Simulation summary

When Ga substituting for Ag in AgNCO in R-3 (1 in 6) is calculated with vdW-DF-cx, the calculated widest DOS gap near the Fermi level E_F is 2.809 eV and the calculated E_gap (HOMO-LUMO) is 2.809 eV. We ran HSE06+D3(BJ) on the neutral F interstitial in Sn3Zr2S3Se7 in Cm (30 atoms/cell) and found that its calculated widest DOS gap near the Fermi level E_F is 0.755 eV and its calculated E_gap (HOMO-LUMO) is 0.000 eV.